Computed values

We ran transition-state theory on rev-vdW-DF2//r2SCAN+rVV10 on the reaction N-H* + SnCl4 → N-SnCl3* + HCl (first ligand exchange) on β-Si3N4(0001) surface with 6.0 NH2/nm² and 6.0 NH/nm² (periodic cell with a 1.50 nm² cross section) (remark: r2SCAN+rVV10 missed its lab check on barriers) and found that its decadic logarithm of the unimolecular rate constant (s⁻¹) for reaction of the adsorbed complex at 400 °C is 3.1. When the reaction O-H* + (O)2Ta(NMe2)3* → (O)3Ta(NMe2)2* + HNMe2 (later ligand exchange; following O-H* + Ta(NMe2)5 → O-Ta(NMe2)4* + HNMe2 and then O-H* + O-Ta(NMe2)4* → (O)2Ta(NMe2)3* + HNMe2; the grafted Ta is bonded to two O and one OH of the surface) on hydroxylated Al2O3(0001) of the α phase, with 15.3 bridging OH groups per nm² (periodic cell with a 1.37 nm² cross section) is calculated with transition-state theory on RPBE//r2SCAN+rVV10 (remark: r2SCAN+rVV10 missed its lab check on barriers; the products lie above the transition state), the log₁₀(k/s⁻¹) for barrier crossing at 100 °C is 8.0, the log₁₀(k/s⁻¹) for barrier crossing at 200 °C is 8.9, the log₁₀(k/s⁻¹) for barrier crossing at 300 °C is 9.6 and the log₁₀(k/s⁻¹) for barrier crossing at 400 °C is 10.0. We ran transition-state theory on HSE06-D3(BJ)//r2SCAN+rVV10 with a ωB97M-V cluster correction on the etch step (*Si)2SiCl2 + Br(g) → (*Si)SiBrCl2 + *Si• (Br• breaking the Si-Si back bond; once the site has reacted with 1 Cl2) on Si(100)-(2×1):Cl with one Cl on each dimer atom (lateral cell area of 1.18 nm²) (remark: r2SCAN+rVV10 missed its lab check on barriers; includes the strain of a crowded layer; semilocal DFT tends to lower or remove radicals' barriers; the path was followed in a higher electronic state) and found that its common logarithm of the elementary-step rate constant in s⁻¹ at 25 °C, referenced to the adsorbed state is 7.5 and its common logarithm of the elementary-step rate constant in s⁻¹ at 250 °C, referenced to the adsorbed state is 9.5. When the reaction O-SiH2I* + H2O → O-SiH2(OH)* + HI (co-reactant's ligand exchange; following O-H* + SiH2I2 → O-SiH2I* + HI; the grafted Si is bonded to one O of the surface) on hydroxylated α-cristobalite SiO2(101) with 4.9 single silanols per nm² (1.63 nm² slab cell) is calculated with transition-state theory on RPBE//r2SCAN+rVV10 (remark: r2SCAN+rVV10 missed its lab check on barriers), the log k (base 10, s⁻¹) referenced to the adsorbed state, T = 300 °C is 5.2 and the log k (base 10, s⁻¹) referenced to the adsorbed state, T = 400 °C is 6.1. We ran transition-state theory on rev-vdW-DF2//r2SCAN+rVV10 on the etch step (*Ge)(*GeH)2GeF + HF(g) + H2O(g) → (*GeH)2GeF2 + *GeH + H2O(g) (HF breaking the Ge-Ge back bond, with H2O as the proton's relay) on Ge(110), with one H on each top Ge atom (1.36 nm² cell) (remark: r2SCAN+rVV10 missed its lab check on barriers; a higher saddle may lie on the way; a lower path may exist) and found that its decadic logarithm of the barrier-crossing rate constant in s⁻¹ from the adsorbed state at 25 °C is -16.9, its decadic logarithm of the barrier-crossing rate constant in s⁻¹ from the adsorbed state at 250 °C is -4.9 and its decadic logarithm of the barrier-crossing rate constant in s⁻¹ from the adsorbed state at 600 °C is 1.4. We ran transition-state theory on HSE06-D3(BJ)//r2SCAN+rVV10 on the reaction SiH2(g) + H* → SiH3* (insertion in a surface bond) at a surface N atom on H-covered InN(000-1) (H on three top atoms in four, 1.30 nm² cell) (remark: not checked against measurements; a higher saddle may lie on the way; a lower path may exist) and found that its log k (base 10, s⁻¹) referenced to the adsorbed state, T = 400 °C is -12.9, its log k (base 10, s⁻¹) referenced to the adsorbed state, T = 550 °C is -8.1 and its log k (base 10, s⁻¹) referenced to the adsorbed state, T = 700 °C is -4.7. We ran transition-state theory on rev-vdW-DF2//r2SCAN+rVV10 on the etch step (*Ge)(*Si)Ge(OH)2 + H2O(g) + H2O(g) → (*Si)Ge(OH)3 + *GeH + H2O(g) (H2O breaking the Ge-Ge back bond, with a second H2O as the proton's relay; once the site has reacted with 1 H2O) on (100) surface of Si0.5Ge0.5 in the 2×1 reconstruction with one H at each end of every dimer (Ge site (starting bonds O 1.79, O 1.80, Si 2.40, Ge 2.44 Å) whose 2.44 Å bond is broken, cell area 1.22 nm²) (remark: r2SCAN+rVV10 missed its lab check on barriers; one random arrangement of the alloy) and found that its decadic logarithm of the barrier-crossing rate constant in s⁻¹ from the adsorbed state at 25 °C is -22.9, its decadic logarithm of the barrier-crossing rate constant in s⁻¹ from the adsorbed state at 250 °C is -8.2 and its decadic logarithm of the barrier-crossing rate constant in s⁻¹ from the adsorbed state at 600 °C is -0.3.